First-principles data

1. K2ZrO3 (space group C2/m): r²SCAN energy gain on self-trapping of an excess electron 0.60 eV, electron polaron level depth (E_CBM − ε_pol) 1.73 eV, E_CBM − E_level for an electron self-trapped on zirconium 1.73 eV
2. CsNaWOF6 (space group Cmc21): r²SCAN energy gain on self-trapping of an excess electron 1.19 eV, electron polaron level depth (E_CBM − ε_pol) 2.49 eV, energy gain from electron self-localization on a metal or metalloid atom 1.19 eV
3. Li2ZrO3 (space group Cmmm): r²SCAN (remark: no self-trapped carrier was found) energy gain on self-trapping of an excess electron 0.00 eV
4. Sn3SiO4(PO4)2 (space group P1): r²SCAN energy gain on self-trapping of an excess electron 1.30 eV, electron polaron level depth (E_CBM − ε_pol) 3.01 eV, E_CBM − E_level for an electron self-trapped on tin 3.01 eV
5. CaAl2ThO6 (space group Pmn21): r²SCAN energy gain on self-trapping of an excess electron 0.81 eV, electron polaron level depth (E_CBM − ε_pol) 1.78 eV
6. Cd2SnO4 (space group Pbca): r²SCAN (remark: no self-trapped carrier was found) energy gain on self-trapping of an excess electron 0.00 eV
7. Ba3Pb2TiO9 (space group P-3m1): r²SCAN (remark: no self-trapped carrier was found) energy gain on self-trapping of an excess electron 0.00 eV
8. B7O2N5F2 (space group P21): r²SCAN+rVV10 energy gain on self-trapping of an excess electron 0.41 eV, electron polaron level depth (E_CBM − ε_pol) 2.27 eV
9. ThP2O7 (space group P212121): r²SCAN energy gain on self-trapping of an excess electron 1.22 eV, electron polaron level depth (E_CBM − ε_pol) 2.53 eV, E_CBM − E_level for an electron self-trapped on thorium 2.53 eV
10. Sr2HfO4 (space group P42/ncm): r²SCAN (remark: no self-trapped carrier was found) energy gain on self-trapping of an excess electron 0.00 eV
11. Tl2TiO5 (space group Pbam): r²SCAN (remark: no self-trapped carrier was found) energy gain on self-trapping of an excess electron 0.00 eV
12. orthorhombic YAlO3: r²SCAN energy gain on self-trapping of an excess electron 0.44 eV, electron polaron level depth (E_CBM − ε_pol) 1.48 eV
13. La4Ta2O11 (space group P42/n): r²SCAN energy gain on self-trapping of an excess electron 1.04 eV, electron polaron level depth (E_CBM − ε_pol) 2.40 eV, E_CBM − E_level for an electron self-trapped on tantalum 2.40 eV
14. Bi2Mo3O12 (space group Pbcn): r²SCAN energy gain on self-trapping of an excess electron 0.79 eV, electron polaron level depth (E_CBM − ε_pol) 2.01 eV, energy gain from electron self-localization on a metal or metalloid atom 0.79 eV
15. WO3 (space group P31m): r²SCAN (remark: no self-trapped carrier was found) energy gain on self-trapping of an excess electron 0.00 eV
16. Bi4O7 (space group P-1): r²SCAN energy gain on self-trapping of an excess electron 0.58 eV, electron polaron level depth (E_CBM − ε_pol) 1.44 eV
17. BaTiO3 (space group R-3): r²SCAN energy gain on self-trapping of an excess electron 0.60 eV, electron polaron level depth (E_CBM − ε_pol) 1.37 eV, E_CBM − E_level for an electron self-trapped on titanium 1.37 eV
18. ZnB2O4 (space group I-4): r²SCAN+rVV10 (remark: no self-trapped carrier was found) energy gain on self-trapping of an excess electron 0.00 eV
19. LiAlSn2F12 (space group R-3): r²SCAN energy gain on self-trapping of an excess electron 1.08 eV, electron polaron level depth (E_CBM − ε_pol) 3.21 eV, activation energy for electron hopping 0.75 eV
20. Ti5O7N2 (space group C2/m): r²SCAN (remark: no self-trapped carrier was found) energy gain on self-trapping of an excess electron 0.00 eV
21. Ac4Be3O9 (space group P21): r²SCAN energy gain on self-trapping of an excess electron 0.29 eV, electron polaron level depth (E_CBM − ε_pol) 1.51 eV
22. MgAl2Si10O24 (space group Cm): r²SCAN energy gain on self-trapping of an excess electron 0.71 eV, electron polaron level depth (E_CBM − ε_pol) 2.20 eV, E_CBM − E_level for an electron self-trapped on magnesium 2.20 eV
23. double perovskite NaLa2TaO6: r²SCAN energy gain on self-trapping of an excess electron 0.69 eV, electron polaron level depth (E_CBM − ε_pol) 1.76 eV, E_CBM − E_level for an electron self-trapped on tantalum 1.76 eV
24. V2O5 (space group Fdd2): r²SCAN energy gain on self-trapping of an excess electron 0.27 eV, electron polaron level depth (E_CBM − ε_pol) 0.78 eV, E_CBM − E_level for an electron self-trapped on vanadium 0.78 eV
25. Li3Cu2Al5S10 (space group P21): r²SCAN energy gain on self-trapping of an excess electron 0.06 eV, electron polaron level depth (E_CBM − ε_pol) 1.44 eV
26. Ga2MoO6 (space group P42/mnm): r²SCAN (remark: no self-trapped carrier was found) energy gain on self-trapping of an excess electron 0.00 eV
27. Bi3Sb3F22 (space group P1): r²SCAN+rVV10 energy gain on self-trapping of an excess electron 1.79 eV, electron polaron level depth (E_CBM − ε_pol) 3.60 eV, energy gain from electron self-localization on a metal or metalloid atom 1.79 eV